a-InGaZnO₄, Ga atom (neighbours O at 1.86, 1.90, 1.91 and 1.94 Å; nearest metal Zn at 2.94 Å; 2.05 Å from the defect) at an O vacancy (charge +1; the missing O was bonded to 2 In and 2 Ga; nearest metals In at 2.0 Å, Ga at 2.1 Å, Ga at 2.3 Å, In at 2.6 Å and Zn at 2.9 Å)
functional: r2SCAN meta-GGA
remark: a learned potential made the glass; it may ionize in a larger cell; this form is never the stable one in HSE06
net s spin on the atom (in its PAW sphere): 0.015 electrons
net p spin on the atom (in its PAW sphere): 0.023 electrons
net d spin on the atom (in its PAW sphere): 0.015 electrons